Calculated properties

1. Rb2O [P-6]: an optimally tuned hybrid (PBE-based) tuned short-range exact-exchange mixing parameter 22.7 %, Wannier function spread (tuning orbital) 1.66 Å²
2. CsCl-type TlI [Pm$\bar{3}$m]: an optimally tuned hybrid (PBE-based) tuned short-range exact-exchange mixing parameter 35.1 %, Wannier function spread (tuning orbital) 4.53 Å²
3. K$_{2}$PbO$_{3}$ [Cmc2$_{1}$]: an optimally tuned hybrid (PBE-based) tuned short-range exact-exchange mixing parameter 21.9 %, Wannier function spread (tuning orbital) 1.11 Å²
4. K$_{4}$MoO$_{4}$(SO$_{4}$) [F222]: an optimally tuned hybrid (PBE-based) tuned short-range exact-exchange mixing parameter 44.4 %, Wannier function spread (tuning orbital) 3.04 Å²
5. AgAuF6 [Ia-3]: an optimally tuned hybrid (PBE-based) tuned short-range exact-exchange mixing parameter 31.3 %, Wannier function spread (tuning orbital) 1.80 Å²
6. Bi$_{2}$O$_{2}$(SeO$_{3}$) [Cmc2$_{1}$]: an optimally tuned hybrid (PBE-based) tuned short-range exact-exchange mixing parameter 23.9 %, Wannier function spread (tuning orbital) 0.97 Å²
7. Rb$_{2}$LiVO$_{4}$ [Cmc2$_{1}$]: an optimally tuned hybrid (PBE-based) tuned short-range exact-exchange mixing parameter 24.0 %, Wannier function spread (tuning orbital) 1.22 Å²
8. Bi2ZnTiO6 [P4mm]: an optimally tuned hybrid (PBE-based) tuned short-range exact-exchange mixing parameter 16.5 %, Wannier function spread (tuning orbital) 1.99 Å²